Simulation summary

We ran HSE06 on tetragonal HfO2:Al,Nb (P42/nmc, 6.25% Al and 6.25% Nb relative to all cations) (stress-free, one quasi-random Hf28Al2Nb2O64 cell) (remark: not checked against measurements; the tetragonal cell is distorted, and is tetragonal only on average) and found that its shortest edge of the pseudocubic cell is 5.044 Å, its middle edge of the pseudocubic cell is 5.085 Å and its longest edge of the pseudocubic cell is 5.245 Å.
We ran r2SCAN on antipolar Pbca-HfO2 with 3.12% of the host cations replaced by calcium and 1.56% of the oxygen sites left vacant to compensate (clamped to the polar phase's (001) plane at +2% biaxial strain, in its own lowest orientation, one quasi-random Hf31CaO63 cell) (remark: not checked against measurements) and found that its shortest edge of the pseudocubic cell is 4.945 Å, its middle edge of the pseudocubic cell is 5.134 Å and its longest edge of the pseudocubic cell is 5.356 Å.
When P21/c ZrO2 with 6.25% of the cations replaced by Zn, charge-balanced by O vacancies at 3.12% site concentration (stress-free, one quasi-random Zr30Zn2O62 cell) is calculated with HSE06 (remark: not checked against measurements), the shortest edge of the pseudocubic cell is 5.158 Å, the middle edge of the pseudocubic cell is 5.181 Å and the longest edge of the pseudocubic cell is 5.321 Å.
We ran LDA on La-doped, O-deficient tetragonal HfO2 (P42/nmc) with La on 12.5% of cation sites and compensating vacancies on 3.12% of O sites (clamped to the polar phase's (001) plane at -2% biaxial strain, in its own lowest orientation, one quasi-random Hf28La4O62 cell) (remark: not checked against measurements; the tetragonal cell is distorted, and is tetragonal only on average) and found that its shortest edge of the pseudocubic cell is 4.948 Å, its middle edge of the pseudocubic cell is 5.107 Å and its longest edge of the pseudocubic cell is 5.185 Å.
We ran r2SCAN on the tetragonal polymorph of HfO2 (P42/nmc) (clamped to the polar phase's (011) plane at +2% biaxial strain, in its own lowest orientation) (remark: not checked against measurements; the tetragonal cell is distorted, and is tetragonal only on average) and found that its shortest edge of the pseudocubic cell is 5.046 Å, its middle edge of the pseudocubic cell is 5.046 Å and its longest edge of the pseudocubic cell is 5.352 Å.
We ran LDA on antipolar Pbca-Hf0.5Zr0.5O2 with 6.25% of the host cations replaced by gadolinium and 1.56% of the oxygen sites left vacant to compensate (clamped to the polar phase's (111) plane at 0% biaxial strain, in its own lowest orientation, one quasi-random Hf15Zr15Gd2O63 cell) (remark: not checked against measurements) and found that its shortest edge of the pseudocubic cell is 4.993 Å, its middle edge of the pseudocubic cell is 5.047 Å and its longest edge of the pseudocubic cell is 5.207 Å.
We ran r2SCAN+rVV10 on monoclinic (P21/c) ZrO2 with Ge on 6.25% of the cation sites (clamped to the polar phase's (001) plane at 0% biaxial strain, in its own lowest orientation, one quasi-random Zr30Ge2O64 cell) (remark: not checked against measurements) and found that its shortest edge of the pseudocubic cell is 5.042 Å, its middle edge of the pseudocubic cell is 5.269 Å and its longest edge of the pseudocubic cell is 5.296 Å.
When tetragonal (P42/nmc) HfO2 with Sm on 6.25% of the cation sites and compensating vacancies on 1.56% of the O sites (stress-free, one quasi-random Hf30Sm2O63 cell) is calculated with LDA (remark: not checked against measurements; the tetragonal cell is distorted, and is tetragonal only on average), the shortest edge of the pseudocubic cell is 5.043 Å, the middle edge of the pseudocubic cell is 5.052 Å and the longest edge of the pseudocubic cell is 5.093 Å.
We ran r2SCAN+rVV10 on tetragonal ZrO2:La,Nb (P42/nmc, 6.25% La and 6.25% Nb relative to all cations) (clamped to the polar phase's (001) plane at -2% biaxial strain, in its own lowest orientation, one quasi-random Zr28La2Nb2O64 cell) (remark: not checked against measurements) and found that its shortest edge of the pseudocubic cell is 4.995 Å, its middle edge of the pseudocubic cell is 5.187 Å and its longest edge of the pseudocubic cell is 5.239 Å.
When the tetragonal P42/nmc phase of HfO2 with W substituting on 6.25% of the cation sublattice, charge-balanced by vacancies on 3.12% of the cation sites (stress-free, one quasi-random Hf29W2O64 cell) is calculated with r2SCAN+rVV10 (remark: not checked against measurements; the tetragonal cell is distorted, and is tetragonal only on average), the shortest edge of the pseudocubic cell is 5.053 Å, the middle edge of the pseudocubic cell is 5.064 Å and the longest edge of the pseudocubic cell is 5.214 Å.
When tetragonal (P42/nmc) HfO2 with Ti on 6.25% of the cation sites (clamped to the polar phase's (111) plane at +3% biaxial strain, in its own lowest orientation, one quasi-random Hf30Ti2O64 cell) is calculated with r2SCAN+rVV10 (remark: not checked against measurements; the tetragonal cell is distorted, and is tetragonal only on average), the shortest edge of the pseudocubic cell is 5.057 Å, the middle edge of the pseudocubic cell is 5.090 Å and the longest edge of the pseudocubic cell is 5.234 Å.
We ran r2SCAN+rVV10 on tetragonal HfO2:La,Nb (P42/nmc, 3.12% La and 3.12% Nb relative to all cations) (stress-free, one quasi-random Hf30LaNbO64 cell) (remark: not checked against measurements; the tetragonal cell is distorted, and is tetragonal only on average) and found that its shortest edge of the pseudocubic cell is 5.070 Å, its middle edge of the pseudocubic cell is 5.088 Å and its longest edge of the pseudocubic cell is 5.219 Å.
We ran LDA on antipolar orthorhombic (Pbca) Hf0.5Zr0.5O2 with Y on 6.25% of the cation sites, Ga on 6.25% of the cation sites and compensating vacancies on 3.12% of the O sites (stress-free, one quasi-random Hf14Zr14Y2Ga2O62 cell) (remark: not checked against measurements) and found that its shortest edge of the pseudocubic cell is 4.984 Å, its middle edge of the pseudocubic cell is 5.043 Å and its longest edge of the pseudocubic cell is 5.185 Å.
We ran LDA on antipolar orthorhombic (Pbca) HfO2 with Zr on 75% of the cation sites, with the dopants filling adjacent cation planes in turn, normal to the polar phase's a axis (stress-free, Zr24Hf8O64 cell) and found that its shortest edge of the pseudocubic cell is 4.977 Å, its middle edge of the pseudocubic cell is 5.023 Å and its longest edge of the pseudocubic cell is 5.203 Å.
When Y-doped, O-deficient tetragonal HfO2 (P42/nmc) with Y on 12.5% of cation sites and compensating vacancies on 3.12% of O sites (stress-free, one quasi-random Hf28Y4O62 cell) is calculated with HSE06 (remark: not checked against measurements; the tetragonal cell is distorted, and is tetragonal only on average), the shortest edge of the pseudocubic cell is 5.112 Å, the middle edge of the pseudocubic cell is 5.114 Å and the longest edge of the pseudocubic cell is 5.140 Å.
We ran PBEsol on tetragonal (P42/nmc) Hf0.5Zr0.5O2 with W on 12.5% of the cation sites and compensating vacancies on 6.25% of the cation sites (stress-free, one quasi-random Zr14Hf12W4O64 cell) (remark: not checked against measurements; the tetragonal cell is distorted, and is tetragonal only on average) and found that its shortest edge of the pseudocubic cell is 5.057 Å, its middle edge of the pseudocubic cell is 5.109 Å and its longest edge of the pseudocubic cell is 5.145 Å.
When monoclinic (P21/c) ZrO2 with Ga on 12.5% of the cation sites and compensating vacancies on 3.12% of the O sites (stress-free, one quasi-random Zr28Ga4O62 cell) is calculated with r2SCAN (remark: not checked against measurements), the shortest edge of the pseudocubic cell is 5.099 Å, the middle edge of the pseudocubic cell is 5.200 Å and the longest edge of the pseudocubic cell is 5.282 Å.
When Lu-doped, O-deficient tetragonal HfO2 (P42/nmc) with Lu on 6.25% of cation sites and compensating vacancies on 1.56% of O sites (stress-free, one quasi-random Hf30Lu2O63 cell) is calculated with r2SCAN+rVV10 (remark: not checked against measurements), the shortest edge of the pseudocubic cell is 5.059 Å, the middle edge of the pseudocubic cell is 5.065 Å and the longest edge of the pseudocubic cell is 5.149 Å.
When m-phase HfO2 (P21/c) containing yttrium at 6.25% and niobium at 6.25% of all cations (clamped to the polar phase's (001) plane at -2% biaxial strain, in its own lowest orientation, one quasi-random Hf28Y2Nb2O64 cell) is calculated with PBEsol (remark: not checked against measurements), the shortest edge of the pseudocubic cell is 4.929 Å, the middle edge of the pseudocubic cell is 5.131 Å and the longest edge of the pseudocubic cell is 5.357 Å.
We ran r2SCAN on polar orthorhombic (Pca21) ZrO2 with Ti on 6.25% of the cation sites (clamped to the polar phase's (111) plane at -2% biaxial strain, in its own lowest orientation, one quasi-random Zr30Ti2O64 cell) (remark: not checked against measurements) and found that its shortest edge of the pseudocubic cell is 5.023 Å, its middle edge of the pseudocubic cell is 5.040 Å and its longest edge of the pseudocubic cell is 5.233 Å.
We ran r2SCAN+rVV10 on antipolar orthorhombic (Pbca) HfO2 with Lu on 3.12% of the cation sites and Nb on 3.12% of the cation sites (stress-free, one quasi-random Hf30LuNbO64 cell) (remark: not checked against measurements) and found that its shortest edge of the pseudocubic cell is 4.993 Å, its middle edge of the pseudocubic cell is 5.050 Å and its longest edge of the pseudocubic cell is 5.221 Å.
When monoclinic (P21/c) HfO2 with Al on 3.12% of the cation sites and V on 3.12% of the cation sites (stress-free, one quasi-random Hf30AlVO64 cell) is calculated with r2SCAN+rVV10 (remark: not checked against measurements), the shortest edge of the pseudocubic cell is 5.080 Å, the middle edge of the pseudocubic cell is 5.133 Å and the longest edge of the pseudocubic cell is 5.284 Å.
We ran r2SCAN+rVV10 on m-phase Hf0.5Zr0.5O2 (P21/c) with a germanium content of 6.25% of all cations (clamped to the polar phase's (001) plane at -3% biaxial strain, in its own lowest orientation, one quasi-random Hf15Zr15Ge2O64 cell) (remark: not checked against measurements) and found that its shortest edge of the pseudocubic cell is 4.867 Å, its middle edge of the pseudocubic cell is 5.119 Å and its longest edge of the pseudocubic cell is 5.395 Å.
We ran LDA on antipolar Pbca-HfO2 with 6.25% of the host cations replaced by aluminum and 1.56% of the oxygen sites left vacant to compensate (clamped to the polar phase's (001) plane at +1% biaxial strain, in its own lowest orientation, one quasi-random Hf30Al2O63 cell) (remark: not checked against measurements) and found that its shortest edge of the pseudocubic cell is 4.896 Å, its middle edge of the pseudocubic cell is 5.008 Å and its longest edge of the pseudocubic cell is 5.218 Å.